Computed values

4H-SiC (P63mc), Pt on Si's site, 4H polytype, charge -2, spin 1, on the hexagonal site of Si, about C3v symmetry, nucleus: Si with 4 C at 1.80 to 1.90 Å, 3.1 Å from the atom with the most spin, mean of 3 alike | DD-PBE0 on HSE06 geometries (remark: the ground state is unsure; the isotropic part lacks core polarization) | isotropic ²⁹Si hyperfine coupling a: -11.3 MHz | axial ²⁹Si hyperfine coupling b (A∥ = a + 2b): -0.64 MHz